First-principles data

Ni3In2Ag [P6/mmm] by GGA-PBEsol => density of states within about 0.2 eV of the Fermi level 0.790 states/eV per atom, shear modulus (Hill average) 41.29 GPa, Young's modulus (Hill average) 111.0 GPa, elastic constant C11 172.5 GPa, elastic constant C12 111.9 GPa, elastic constant C13 70.28 GPa
Mg6GeO8 [Fm-3m] by WC => mean electron effective mass 0.36 electron masses
ZrGe₂O₆ [P-31m, No. 162] by vdW-DF-cx => computed smallest direct gap 3.587 eV
CdMg₂O₃ [P-3m1, No. 164], at 2 GPa by AM05 => volume 10.6 Å³ per atom
CoFeCrGe [F-43m, No. 216] by optB86b-vdW (remark: doubtful) => volume 11.7 Å³ per atom
NbTaCa₄N₆ [C2, No. 5] by HSE => volume 15.3 Å³ per atom
SrCu2O2 [I41/amd], -0.8% uniaxial strain along [110] by GGA-PBEsol => static dielectric constant 14.6
Cr₃VB₂ [Fmm2, No. 42], +1.6% uniaxial strain along [001] by HSE => computed band gap 0.00 eV